Computed values

At the HSE06 level, Cl on C's site next to Ga on Si's site in 4H-SiC (P63mc) (4H polytype, charge +1, spin 1/2, on the hexagonal site of C and the hexagonal site of Si, about Cs symmetry, nucleus: Si with 4 C at 1.88 to 1.90 Å and 1 Si at 2.63 Å, 2.63 Å from the atom with the most spin, mean of 2 alike) (remark: the isotropic part lacks core polarization) shows a smallest-magnitude principal value of the ²⁹Si hyperfine tensor of -26.6 MHz, a median-magnitude eigenvalue of A(²⁹Si) of -26.8 MHz and a largest-magnitude principal value of the ²⁹Si hyperfine tensor of -29.9 MHz.